With r2SCAN+U+rVV10, we obtain for Pb2MnSnCl8 (No. 10) a ΔH_f of -1.32 eV atom⁻¹. Calculations on Rb3TiSe3 (No. 12) with r2SCAN+rVV10 yield a ΔH_f of -1.41 eV atom⁻¹. Calculations on Li2In5 (No. 127) with r2SCAN meta-GGA yield a ΔH_f of -0.21 eV atom⁻¹. Calculations on FeNi5 (No. 12) with r2SCAN meta-GGA yield a ΔH_f of -0.06 eV atom⁻¹. Calculations on Ca4SiSb (P4/mmm) with r2SCAN meta-GGA yield a ΔH_f of -0.78 eV atom⁻¹. Calculations on Pt3BiSbSe2 (No. 12) with r2SCAN meta-GGA yield a ΔH_f of -0.36 eV atom⁻¹. With r2SCAN meta-GGA, we obtain for Sc4AgInGa2 (No. 166) a ΔH_f of -0.51 eV atom⁻¹. With r2SCAN meta-GGA, we obtain for MoCrNi14 (No. 123) a ΔH_f of 0.03 eV atom⁻¹. With r2SCAN meta-GGA, we obtain for SrNiIr2Ga4 (No. 166) a ΔH_f of -0.51 eV atom⁻¹. With r2SCAN meta-GGA, we obtain for Hf8MnPt2 (No. 12) a ΔH_f of -0.39 eV atom⁻¹. Calculations on C16H12Br2N4O (No. 43) with r2SCAN+rVV10 yield a ΔH_f of 0.01 eV atom⁻¹. With r2SCAN+U, we obtain for La3Ti4O12 (Pnma) a ΔH_f of -3.59 eV atom⁻¹. Calculations on RbCaMnCl5 (No. 15) with r2SCAN+U+rVV10 yield a ΔH_f of -2.18 eV atom⁻¹. With r2SCAN meta-GGA, we obtain for Y2Ni4Ge3Si (No. 115) a ΔH_f of -0.75 eV atom⁻¹. With r2SCAN meta-GGA, we obtain for Ca7In10 (R-3m) a ΔH_f of -0.46 eV atom⁻¹. With r2SCAN+rVV10, we obtain for RbTiTe2 (No. 15) a ΔH_f of -1.03 eV atom⁻¹.